Computed values

| Formula | Symmetry | Case | Functional | Remark | Result |
|---|---|---|---|---|---|
| InP | - | pair made of an oxygen atom occupying a phosphorus lattice site and a beryllium atom occupying an indium lattice site, in its lowest form at each charge | hybrid DFT (HSE06) | - | thermodynamic transition level ε(+2/0) relative to the valence band maximum at a hydrostatic volumetric strain of -1.5% 0.128 eV; thermodynamic transition level ε(+2/0) relative to the valence band maximum at a hydrostatic volumetric strain of +1.5% 0.437 eV; (+2/0) transition level above the valence band maximum under -2% biaxial (001) in-plane strain, for the lowest-energy orientation 0.083 eV; (+2/0) transition level above the valence band maximum under +2% biaxial (001) in-plane strain, for the lowest-energy orientation 0.382 eV; (+2/0) charge transition level above the VBM at -1% strain under uniaxial stress along [110], most favorable defect orientation 0.185 eV; (+2/0) charge transition level above the VBM at +1% strain under uniaxial stress along [110], most favorable defect orientation 0.290 eV |
| AlAs | - | manganese atom occupying an aluminum lattice site, in its lowest form at each charge | hybrid DFT (HSE06) | not checked against measurements | thermodynamic transition level ε(+1/0) relative to the valence band maximum at a hydrostatic volumetric strain of -1.5% 0.029 eV; thermodynamic transition level ε(+1/0) relative to the valence band maximum at a hydrostatic volumetric strain of +1.5% 0.023 eV; (+1/0) transition level above the valence band maximum under -2% biaxial (001) in-plane strain, for the lowest-energy orientation 0.040 eV; (+1/0) charge transition level above the VBM at +1% strain under uniaxial stress along [110], most favorable defect orientation 0.018 eV |
| Si2N2O | Cmc21 | B on Si's site next to a vacancy of N, in its lowest form at each charge | hybrid DFT (HSE06) | the pair may not be bound; its two charges lie on unlike sites or axes; not checked against measurements | thermodynamic transition level ε(0/-2) relative to the valence band maximum at a hydrostatic volumetric strain of -1.5% 5.400 eV; thermodynamic transition level ε(0/-2) relative to the valence band maximum at a hydrostatic volumetric strain of +1.5% 5.204 eV; (0/-2) charge transition level above the VBM at +2% biaxial strain in the (001) plane 5.153 eV; thermodynamic transition level ε(0/-2) relative to the valence band maximum, uniaxial stress along [100] giving -1% strain 5.349 eV; thermodynamic transition level ε(0/-2) relative to the valence band maximum, uniaxial stress along [100] giving +1% strain 5.247 eV |
| cubic Y2O3 | Ia-3, #206 | pair made of the oxygen self-interstitial and a hafnium atom occupying an yttrium lattice site, in its lowest form at each charge | hybrid DFT (HSE06) | not checked against measurements | thermodynamic transition level ε(+1/-1) relative to the valence band maximum at a hydrostatic volumetric strain of -1.5% 1.849 eV; thermodynamic transition level ε(+1/-1) relative to the valence band maximum at a hydrostatic volumetric strain of +1.5% 1.845 eV; (+1/-1) transition level above the valence band maximum under -2% biaxial (001) in-plane strain, for the lowest-energy orientation 1.864 eV; (+1/-1) transition level above the valence band maximum under +2% biaxial (001) in-plane strain, for the lowest-energy orientation 1.834 eV; (+1/-1) charge transition level above the VBM at -1% strain under uniaxial stress along [110], most favorable defect orientation 1.851 eV; (+1/-1) charge transition level above the VBM at +1% strain under uniaxial stress along [110], most favorable defect orientation 1.856 eV |